- CoSi2 (space group Fm-3m, No. 225), freestanding (110) thin film (t = 1.13 nm), slab of 6 atomic layers, ordered Cl adlayer (5 atoms/nm²) on the top surface: r2SCAN meta-GGA Cl height above the topmost atom of the film 1.78 angstrom, d_min(Cl_ads–Si) 2.18 angstrom, d_min(Cl_ads–Co) 2.39 angstrom